Computed values

tetragonal Al$_{3}$NiIrRu [P4mm]
functional: PBEsol
phonon-limited resistivity at 300 K: 8 μΩ cm